DFT results

## Cr2AsPS8, isolated sheet
LAK results
remark: doubtful: it includes the strain energy of another functional's geometry
mixing energy relative to isostructural CrPS4 and CrAsS4 sheets: 2.458 meV/atom